First-principles data

orthorhombic Cu3ZnAl2 [Imma, no. 74] by SCAN+rVV10 (remark: doubtful: it includes the strain energy of another functional's geometry) → formation energy -0.3 eV per atom